Sr2CuInO3S (P4/nmm), mobile holes (h⁺) by r2SCAN+SOC (remark: The undoped crystal's own electrons and holes change the coefficient by 10 μV/K or more up to 10¹⁸ per cm³ at 900 K, and the second set's often at heavier doping and lower temperature too. Those values hang on the gap, and on giving electrons and holes the same relaxation time. r2SCAN usually makes a gap too narrow. HSE06 gives these bands a gap of 2.00 eV) → Seebeck coefficient at 900 K (doping 1e+18 per cm³) 684 μV/K, Seebeck coefficient at 900 K (doping 1e+19 per cm³) 511 μV/K, Seebeck coefficient at 900 K (doping 1e+20 per cm³) 314 μV/K, Seebeck coefficient at 900 K (doping 1e+21 per cm³) 122 μV/K
tetragonal WSi2 (I4/mmm), holes by r2SCAN+SOC (remark: The undoped crystal's own electrons and holes change the coefficient by 10 μV/K or more up to 10²⁰ per cm³ at 300 K, up to 10²¹ at 600 K and up to 10²¹ at 900 K, and the second set's often at heavier doping and lower temperature too. Those values, of which some even have their sign reversed, hang on the overlap, and on giving electrons and holes the same relaxation time. HSE06 gives these bands no gap) → Seebeck coefficient at 900 K (doping 1e+18 per cm³) 0 μV/K, Seebeck coefficient at 900 K (doping 1e+19 per cm³) 0 μV/K, Seebeck coefficient at 900 K (doping 1e+20 per cm³) 1 μV/K, Seebeck coefficient at 900 K (doping 1e+21 per cm³) 11 μV/K
Sc2GeSe4 (Fd-3m), electron carriers by r2SCAN+SOC (remark: The undoped crystal's own electrons and holes change the coefficient by 10 μV/K or more up to 10¹⁸ per cm³ at 600 K and up to 10¹⁹ at 900 K, and the second set's often at heavier doping and lower temperature too. Those values, of which some even have their sign reversed, hang on the gap, and on giving electrons and holes the same relaxation time. r2SCAN usually makes a gap too narrow. HSE06 gives these bands a gap of 1.19 eV) → Seebeck coefficient at 900 K (doping 1e+18 per cm³) 62 μV/K, Seebeck coefficient at 900 K (doping 1e+19 per cm³) -395 μV/K, Seebeck coefficient at 900 K (doping 1e+20 per cm³) -368 μV/K, Seebeck coefficient at 900 K (doping 1e+21 per cm³) -179 μV/K
CaAgInF6 (P42nm), holes by r2SCAN+SOC (remark: The holes are so heavy that they may hop rather than move in bands, which the calculation assumes) → Seebeck coefficient at 900 K (doping 1e+18 per cm³) 828 μV/K, Seebeck coefficient at 900 K (doping 1e+19 per cm³) 630 μV/K, Seebeck coefficient at 900 K (doping 1e+20 per cm³) 431 μV/K, Seebeck coefficient at 900 K (doping 1e+21 per cm³) 228 μV/K